Task: estimate the MACE-MPA-0 (machine-learned potential) result for ScGeIO6 [P312] (remark: without LO-TO splitting).
Answer: highest optical phonon frequency at Γ 601 cm-1

Task: estimate the HISS result for Mg6CuGa2 [P-62m].
Answer: D(E) averaged from about 0.2 eV below to about 0.2 eV above EF 0.315 states/eV per atom

Q: What does HSE06 give for SnSe [P21/m] (remark: doubtful)?
A: The effective mass of electrons is 0.21 m_e.

Q: What does rVV10 give for IrSeBr [Pmmn]?
A: The bulk modulus is 41 GPa.

Q: What does PBEsol give for Mg3NbAu4 [P4/mmm]?
A: The bulk modulus is 113 GPa.

Task: estimate the r2SCAN result for Pt5Ni3 [Cmmm] (nonmagnetic calculation).
Answer: calculated band gap Eg 0.0 eV

Task: estimate the MACE-MPA-0 (machine-learned potential) result for Ta2CrMo [P4/mmm].
Answer: arithmetic mean of the Voigt and Reuss shear moduli 95.43 GPa, VRH Young's modulus 256.0 GPa, single-crystal elastic constant C11 395.2 GPa, single-crystal elastic constant C12 257.4 GPa, single-crystal elastic constant C13 163.0 GPa and single-crystal elastic constant C33 460.7 GPa

Q: What does MACE-MPA-0 (machine-learned potential) give for PbHgTe2 [C2/m] (R-3m ordering)?
A: The energy relative to the ordered C2/m structure is -1.980 meV per atom.

Task: estimate the r2SCAN result for W5Mn3 [P4/mmm].
Answer: E_f 0.3 eV per atom

Q: What does PBEsol give for FeCo9Pt2 [P3m1]?
A: The D(E) averaged from about 0.4 eV below to about 0.4 eV above EF is 0.992 states/eV per atom, the spin polarization around the Fermi energy is -49.72 % and the largest single-site spin moment (m_max) is 2.643 Bohr magnetons.

Q: What does SevenNet-0 (machine-learned potential) give for CuO [Cmce] (optimized starting from the Cmca phase) (remark: doubtful: it includes the strain energy of another functional's geometry)?
A: The E_f is -0.5 eV per atom.
Measurements on CuO (tenorite, C2/c) find a formation enthalpy of -37.6 kcal/mol (298 K).

Task: estimate the SOGGA11 result for AgFeI4 [C2].
Answer: largest single-site spin moment (m_max) 3.488 Bohr magnetons

Q: What does LDA give for Ir2Ni4Sn2C [P4/mmm]?
A: The atomic volume is 13 Å^3/atom.

Q: What does r2SCAN+rVV10 give for Sb8Te3 [R-3m]?
A: The atomic volume is 32 Å^3/atom.

Q: What does PBEsol give for PtAgRu6 [P2/m]?
A: The mean bond length between the Pt site and its 12 nearest neighbours is 2.738 Å.

Task: estimate the r2SCAN+D3(BJ) result for SrVI4 [P2/m].
Answer: E_f -1.6 eV per atom

Task: estimate the DD-PBE0 result for BaSrPb2Se4 [P2/m].
Answer: calculated minimum vertical band gap 2.060 eV

Task: estimate the r2SCAN result for Rb2NbBr2I4 [C2/m] (+1.5% uniaxial strain along [100], other dimensions held).
Answer: calculated band gap Eg 0.0 eV

Q: What does HISS give for Ta2CrOs [P4/mmm]?
A: The D(E) averaged from about 0.2 eV below to about 0.2 eV above EF is 0.157 states/eV per atom, the average electron speed at the Fermi level is 5.032 10⁵ m/s, the arithmetic mean of the Voigt and Reuss shear moduli is 150.1 GPa, the VRH Young's modulus is 384.8 GPa, the single-crystal elastic constant C11 is 575.2 GPa and the single-crystal elastic constant C12 is 149.3 GPa.

Task: estimate the HSE06 result for AgC2N3 [Cmcm].
Answer: effective mass of electrons 0.44 m_e

Task: estimate the DD-r2SCANH result for Ca2CPNIBr [Pm].
Answer: calculated minimum vertical band gap 4.573 eV

Q: What does PET-OMat-S (machine-learned potential) give for Cr2TiW2N5 [P3m1] (P3m1-ordered, unlike-pair fraction 5%)?
A: The bulk modulus is 229 GPa.

Task: estimate the rev-vdW-DF2 result for a sheet of GeBi2Se4 (remark: doubtful).
Answer: electron work function 5.0 eV

Q: What does B1WC give for Ga2SeSTe [Cc] ([010], [001] shear strain component = +1.5%)?
A: The strong-absorption onset (α = 10 μm⁻¹) is 3.193 eV, the optical reflectivity at a wavelength of 589 nm is 20.93 %, the index of refraction n for 589 nm light is 2.687, the extinction coefficient κ (λ = 589 nm) is 0.000, the index of refraction n for 193 nm light is 2.345 and the extinction coefficient κ (λ = 193 nm) is 2.120.